Simulation summary

Compound; Symmetry; Case; Theory; Remark; Ideal tensile strength (ITS, first local maximum in true stress) [GPa]
Mo3Al; Pm-3n; Cr3Si-type structure, in tension along [110], other stresses relaxed; RPBE; the same calculation in r2SCAN missed its lab check; 28.0